## AlLiO<sub>6</sub>Ti<sub>2</sub> (space group Pmm2), at 9 GPa
LDA results
remark: doubtful
directional harmonic mean hole mass ⟨1/m<sub>h</sub>*⟩⁻¹: 1.409 m_e

## CsORb (space group F-43m), -0.5% biaxial strain in the (001) plane
GGA-PBE results
remark: doubtful
directional harmonic mean hole mass ⟨1/m<sub>h</sub>*⟩⁻¹: 2.387 m_e

## GeO<sub>4</sub>Sn (space group Pmn2<sub>1</sub>), +0.5% uniaxial strain along [100]
LDA results
directional harmonic mean hole mass ⟨1/m<sub>h</sub>*⟩⁻¹: 1.381 m_e
strain energy: 0.257 meV per atom
uniaxial tensile stress (negative in compression): 1.695 GPa

## BaSrMn2O6 (space group P-6m2)
GGA-PBE results
remark: not the ground state; doubtful: the gap is so narrow that the bands may be inverted
directional harmonic mean hole mass ⟨1/m<sub>h</sub>*⟩⁻¹: 3.015 m_e

## ZrTiO<sub>4</sub> (zirconium titanate) (space group Pnc2)
LDA results
remark: doubtful
directional harmonic mean hole mass ⟨1/m<sub>h</sub>*⟩⁻¹: 2.918 m_e

## ZnSiO<sub>3</sub> (zinc metasilicate) (space group R32), +2.4% uniaxial strain along [0001]
LDA results
remark: doubtful
directional harmonic mean hole mass ⟨1/m<sub>h</sub>*⟩⁻¹: 1.258 m_e

## Al<sub>2</sub>As<sub>4</sub>BIn (space group Pm)
LDA results
remark: doubtful
directional harmonic mean hole mass ⟨1/m<sub>h</sub>*⟩⁻¹: 0.160 m_e

## YAlO3 (space group I4/mcm)
AM05 results
remark: doubtful
directional harmonic mean hole mass ⟨1/m<sub>h</sub>*⟩⁻¹: 0.981 m_e

## GeN<sub>8</sub>Sn<sub>5</sub> (space group F-43m), -3% uniaxial strain along [001]
SCAN results
remark: doubtful
directional harmonic mean hole mass ⟨1/m<sub>h</sub>*⟩⁻¹: 0.747 m_e

## MgO<sub>2</sub>Zn (space group R-3m)
r²SCAN results
remark: doubtful
directional harmonic mean hole mass ⟨1/m<sub>h</sub>*⟩⁻¹: 1.189 m_e

## HfO<sub>8</sub>Ti<sub>2</sub>Zr (space group C222), -1.6% uniaxial strain along [001]
GGA-PBEsol results
remark: doubtful
directional harmonic mean hole mass ⟨1/m<sub>h</sub>*⟩⁻¹: 2.680 m_e

## K2NiF4-type distrontium stannate (space group I4/mmm), -0.8% biaxial strain in the (110) plane
r²SCAN results
remark: doubtful
directional harmonic mean hole mass ⟨1/m<sub>h</sub>*⟩⁻¹: 1.393 m_e

## CaMg2Sb2 (space group P-3m1), +2.4% uniaxial strain along [1-100]
GGA-PBEsol results
directional harmonic mean hole mass ⟨1/m<sub>h</sub>*⟩⁻¹: 0.201 m_e
strain energy: 3.349 meV per atom
uniaxial tensile stress (negative in compression): 1.610 GPa

## TiSi3O8 (space group R-3m)
GGA-PBEsol results
directional harmonic mean hole mass ⟨1/m<sub>h</sub>*⟩⁻¹: 1.473 m_e

## CaHf<sub>2</sub>O<sub>6</sub>Sr (space group Fm-3m)
GGA-PBEsol results
remark: doubtful
directional harmonic mean hole mass ⟨1/m<sub>h</sub>*⟩⁻¹: 1.237 m_e

## Mg2HfZrO6 (space group P4/mmm)
GGA-PBEsol results
remark: doubtful
directional harmonic mean hole mass ⟨1/m<sub>h</sub>*⟩⁻¹: 1.616 m_e